Mg₂PtSn (P4/mmm), (110) slab, 4.4 Å thick film; hybrid DFT (HSE06) (remark: doubtful: it includes the strain energy of another functional's geometry); surface energy γ 0.8 J m⁻²
InGaSb₂ (Pmc2₁), (110) slab, 3.9 Å thick film; r²SCAN+SOC (remark: doubtful: it includes the strain energy of another functional's geometry); surface energy γ 0.4 J m⁻²
Ni2Sn3 (R-3c), (0001) surface, 10.9 Å film; hybrid DFT (HSE06) (remark: doubtful: it includes the strain energy of another functional's geometry); surface energy γ 1.4 J m⁻²
FeCo₄Ni₃ (R3m), (112̄0) slab, 3.7 Å thick film; MEAM (force field); surface energy γ 2.1 J m⁻²
FeZn (P4/mmm), (110) slab, 8.9 Å thick film; r²SCAN+rVV10 (remark: doubtful: it includes the strain energy of another functional's geometry); surface energy γ 2.1 J m⁻²
BaRh₂In₅ (Immm), (010) slab, 11.7 Å thick film; PET-OMAD-S (machine-learned potential); surface energy γ 0.9 J m⁻²
Pd₃Sb₂ (Ibam), (010) slab, 10.9 Å thick film; HSEsol (remark: doubtful: it includes the strain energy of another functional's geometry); surface energy γ 0.8 J m⁻²
K2HgTe2 (C2/m), (010) surface, 10.6 Å film; SG4 (remark: doubtful: it includes the strain energy of another functional's geometry); surface energy γ 0.1 J m⁻²
Zr₃Pt₂PdZn₃ (P6̄2m), (101̄0) slab, 18.6 Å thick film; r²SCAN+SOC (remark: doubtful: it includes the strain energy of another functional's geometry); surface energy γ 2.1 J m⁻²
Sn₄SbAs₂ (I4̄2m), (101) slab, 10.5 Å thick film; HSE12s (remark: doubtful: it includes the strain energy of another functional's geometry); surface energy γ 0.5 J m⁻²
famatinite-type InGa₃N₄, (100) slab, 6.9 Å thick film; DFT (PBEsol) (remark: doubtful: the cell isn't fully relaxed); surface energy γ 2.4 J m⁻²
Mg₃PdIn (C2/m), (100) slab, 10.2 Å thick film; DFT (r2SCAN); surface energy γ 0.7 J m⁻²
NaBC (P6₃/mmc), (112̄0) slab, 4.2 Å thick film; r²SCAN+D3(BJ)-ATM; surface energy γ 2.0 J m⁻²
Be₂ZnSe₃ (Cc), (010) slab, 16.9 Å thick film; DFT (r2SCAN); surface energy γ 0.5 J m⁻²
InAuZrTe3 (P21/m), (010) surface, 6.1 Å film; SevenNet-l3i5 (machine-learned potential); surface energy γ 0.2 J m⁻²
CsIO₃ (caesium iodate) (Pmn2₁), (110) slab, 15.0 Å thick film; r²SCAN+rVV10 (remark: doubtful: it includes the strain energy of another functional's geometry); surface energy γ 0.4 J m⁻²